Q: What does optB88-vdW give for monoclinic Pt-Li-Pd compound Pt₆LiPd₃ (space group Pm, #6)?
A: The DOS near E_F (about ±0.4 eV) is 1.150 states/eV per atom.

Q: What does DFT-PBEsol give for orthorhombic Ta₂NbVO₈ (tantalum niobium vanadium oxide) (space group C222, #21) (remark: doubtful: the cell and its end members may not have kept one structure)?
A: The ΔE_mix vs. C222 Nb₃VO₈ and C222 Ta₃VO₈ is 2.740 meV/atom.